Simulation summary

Calculations on Mg$_4$SiGe (space group P4/mmm) with SevenNet-l3i5 (machine-learned potential) yield a G$_{VRH}$ of 24.48 GPa, an E$_{Hill}$ of 64.16 GPa, a C$_{11}$ of 88.62 GPa, a C$_{12}$ of 39.49 GPa, a C$_{13}$ of 40.37 GPa and a C$_{33}$ of 90.44 GPa.
With DFT (PBE), we obtain for AlInO$_3$ (space group R3m) a G$_{VRH}$ of 86.03 GPa, an E$_{Hill}$ of 223.0 GPa, a C$_{11}$ of 285.3 GPa, a C$_{12}$ of 140.8 GPa and a C$_{13}$ of 121.4 GPa.
Calculations on InY$_2$N$_3$ (space group Immm) with DFT (PBEsol) yield a G$_{VRH}$ of 98.67 GPa, an E$_{Hill}$ of 247.8 GPa, a Poisson's ratio ν$_H$ in the Hill approximation of 0.256, an aggregate compressional wave velocity V$_P$ of 6.686 km/s and a v$_t$ (polycrystal) of 3.830 km/s.
With rev-vdW-DF2, we obtain for B$_2$NP (space group P$\bar{6}$m2) a G$_{VRH}$ of 43.71 GPa, an E$_{Hill}$ of 113.1 GPa, a C$_{11}$ of 438.1 GPa, a C$_{12}$ of 229.1 GPa, a C$_{13}$ of 0.25 GPa and a C$_{33}$ of 33.18 GPa.
Calculations on Al5P3As2 (space group I-4m2) with PET-OMAD-S (machine-learned potential) yield a G$_{VRH}$ of 39.86 GPa, an E$_{Hill}$ of 102.0 GPa, a C$_{11}$ of 138.6 GPa, a C$_{12}$ of 33.70 GPa, a C$_{13}$ of 58.83 GPa and a C$_{33}$ of 111.5 GPa.
Calculations on Cs2 S2 Zn1 (space group Ibam, no. 72) with PET-OMat-S (machine-learned potential) yield a G$_{VRH}$ of 8.98 GPa, an E$_{Hill}$ of 23.10 GPa, a Poisson's ratio ν$_H$ in the Hill approximation of 0.286, an aggregate compressional wave velocity V$_P$ of 2.762 km/s, a v$_t$ (polycrystal) of 1.512 km/s and an elastic-constant Debye temperature T$_D$ of 155.8 K.
Calculations on IrRuNi2Si4 (space group Pm) with PET-OMat-S (machine-learned potential) yield a G$_{VRH}$ of 75.75 GPa and an E$_{Hill}$ of 198.4 GPa.
With rev-vdW-DF2, we obtain for 3R-WS2 (space group R3m) a G$_{VRH}$ of 42.36 GPa, an E$_{Hill}$ of 102.7 GPa, a C$_{11}$ of 244.4 GPa, a C$_{12}$ of 54.79 GPa and a C$_{13}$ of 13.98 GPa. In the lab, WS2 (P63/mmc) shows a Young's modulus of 302.4 GPa (monolayer).
With MACE-MPA-0 (machine-learned potential), we obtain for AlGa$_2$InO$_6$ (space group R3) a G$_{VRH}$ of 84.95 GPa, an E$_{Hill}$ of 220.8 GPa, a C$_{11}$ of 334.9 GPa, a C$_{12}$ of 148.6 GPa, a C$_{13}$ of 103.8 GPa and a C$_{33}$ of 284.7 GPa.
With SevenNet-l3i5+D3(BJ) (machine-learned potential), we obtain for Zr$_3$SrBa$_2$O$_9$ (space group P4/mmm) a G$_{VRH}$ of 89.15 GPa, an E$_{Hill}$ of 224.3 GPa, a Poisson's ratio ν$_H$ in the Hill approximation of 0.258, an aggregate compressional wave velocity V$_P$ of 6.878 km/s, a v$_t$ (polycrystal) of 3.929 km/s and an elastic-constant Debye temperature T$_D$ of 527.6 K.
Calculations on Sr3NBi (space group Pm-3m) with CHGNet 0.3.0 (machine-learned potential) yield a G$_{VRH}$ of 7.49 GPa, an E$_{Hill}$ of 20.85 GPa, a C$_{11}$ of 45.12 GPa, a C$_{12}$ of 25.93 GPa, a C$_{44}$ of 6.34 GPa and a Poisson's ratio ν$_H$ in the Hill approximation of 0.393.
Calculations on Al$_2$SbAs (space group P$\bar{4}$m2) with SevenNet-l3i5 (machine-learned potential) yield a G$_{VRH}$ of 22.74 GPa, an E$_{Hill}$ of 60.38 GPa, a C$_{11}$ of 88.66 GPa, a C$_{12}$ of 35.65 GPa, a C$_{13}$ of 47.68 GPa and a C$_{33}$ of 87.25 GPa.